Simulation summary

Re2MoS5Te (Cm)
functional: revTPSS
remark: doubtful: it includes the strain energy of another functional's geometry
energy of mixing from Mo3S5Te and Re3S5Te in the Cm structure: 9.122 meV/atom